Calculated properties

formula, space group, system, functional, result
monoclinic CsSbO2, C2/c, -, r²SCAN, enthalpy of formation -1.64 eV atom⁻¹
monoclinic MgZr4O9, C2/m, absolute temperature 300 K, r²SCAN, lattice component of thermal conductivity (κl) 6.5 W m-1 K-1; isotope-pure lattice thermal conductivity (LTC) 6.6 W m-1 K-1; lattice thermal conductivity at a grain size of 100 nm 4.9 W m-1 K-1; lattice contribution to the thermal diffusivity 2.5 mm²/s; constant-volume heat capacity 2.63 MJ/(m³ K); anharmonic phonon linewidth as a percentage of phonon frequency (weighted by heat capacity) 2.5
AgGaSnSe4, I-4, -, r2SCAN+rVV10 and r2SCAN, ⟨ħω_LO⟩ 24 meV
orthorhombic Ba3SnTeS4, Cmcm, -, r2SCAN+rVV10, Ba-projected ⟨ωph⟩ 75 cm^-1; Sn-projected ⟨ωph⟩ 160 cm^-1; Te-projected ⟨ωph⟩ 81 cm^-1; S-projected ⟨ωph⟩ 197 cm^-1